As measured, unstrained ZnSiO3 (amorphous) has a density of 3.86 g/cm³ (glass). When zinc metasilicate [#155] (uniaxial strain ∥ [11-20]: +4.5%) is calculated with DFT-PBEsol, the a is 4.888 Å, the unit cell dimension c is 12.72 Å, the mass density is 5.187 g/cm3, the average nearest-neighbor distance is 1.826 Å, the smallest first-neighbour distance of oxygen is 1.749 Å and the largest O–ligand distance in the first coordination shell is 1.974 Å.